First-principles data

Crystal, Functional, Remark, Result
α-Al(111)/anti-K2NiF4-type Ca4Bi2O(001) junction, r2SCAN+rVV10, this method failed a lab check: work of separation, work of interfacial separation 0.806 J/m^2
orthorhombic Mo2C(111)/cubic TiC(100) junction, r2SCAN+rVV10, -, work of interfacial separation 3.61 J/m^2; shortest nearest-neighbor distance across the interface 1.98 angstrom; work function difference (Mo2C minus TiC) -0.376 eV
Pm-3m PrHg(110) on F-43m BN(110), r2SCAN+rVV10, this method failed a lab check: work of separation, work of interfacial separation 1.19 J/m^2
trigonal Sc2C(0001)/cubic ScB12(111) junction, r2SCAN+rVV10, -, work of interfacial separation 4.96 J/m^2; shortest nearest-neighbor distance across the interface 2.26 angstrom; work function difference (Sc2C minus ScB12) -2.03 eV
Im-3m Nb(100) on P4/mmm BaNb7O9(001), r2SCAN+rVV10, -, work of interfacial separation 2.33 J/m^2; shortest nearest-neighbor distance across the interface 2.19 angstrom; work function difference (Nb minus BaNb7O9) 0.588 eV
orthorhombic TlF(100)/monoclinic Cu2SiS3(010) junction, r2SCAN+rVV10, -, work of interfacial separation 0.205 J/m^2; shortest nearest-neighbor distance across the interface 3.42 angstrom; interfacial dipole energy 0.0864 eV
hexagonal CaP(10-10)/cubic AlP(110) junction, r2SCAN+rVV10, -, work of interfacial separation 1.30 J/m^2; shortest nearest-neighbor distance across the interface 2.39 angstrom; interfacial dipole energy -1.62 eV
orthorhombic PtSi(101)/hexagonal Co(10-10) junction, r2SCAN+rVV10, -, work of interfacial separation 3.95 J/m^2; shortest nearest-neighbor distance across the interface 2.21 angstrom; work function difference (PtSi minus Co) 0.252 eV
I4/mcm W2B(101) on P63/mmc Dy(10-10), r2SCAN+rVV10, -, work of interfacial separation 3.73 J/m^2; shortest nearest-neighbor distance across the interface 2.52 angstrom; work function difference (W2B minus Dy) 0.950 eV
"R-3m NaTmS2(0001) on Fm-3m CaS(100), fit 2", r2SCAN+rVV10, -, work of interfacial separation 0.403 J/m^2; shortest nearest-neighbor distance across the interface 2.61 angstrom; interfacial dipole energy -0.723 eV
"cubic Yb(100)/face-centered cubic Au(100) junction, coincidence cell 2", r2SCAN+rVV10, -, work of interfacial separation 4.39 J/m^2; shortest nearest-neighbor distance across the interface 2.78 angstrom; work function difference (Yb minus Au) -2.52 eV
orthorhombic AuSn4(001)/hexagonal Sr(0001) junction, r2SCAN+rVV10, -, work of interfacial separation 1.68 J/m^2; shortest nearest-neighbor distance across the interface 3.19 angstrom; work function difference (AuSn4 minus Sr) 1.56 eV
hexagonal LaCu2(10-10)/cubic NaF(100) junction, r2SCAN+rVV10, this method failed a lab check: work of separation, work of interfacial separation 0.422 J/m^2
CuAu(101) on a fluorite-type SrF2(111) substrate, r2SCAN+rVV10, this method failed a lab check: a work of adhesion's change between two substrates, work of separation (WoS) 0.450 J/m^2; metal–substrate work of adhesion W_a (not exceeding 2σ_metal) 0.454 J/m^2; contact angle (CA) 133 deg
orthorhombic PtSi(100)/t-ZrO2(001) junction, r2SCAN+rVV10, this method failed a lab check: work of separation, work of interfacial separation 1.27 J/m^2
Pb(001) on a ZrO2(−111) (baddeleyite type) substrate, r2SCAN+rVV10, this method failed a lab check: a work of adhesion's change between two substrates, work of separation (WoS) 0.440 J/m^2; metal–substrate work of adhesion W_a (not exceeding 2σ_metal) 0.445 J/m^2; contact angle (CA) 92.7 deg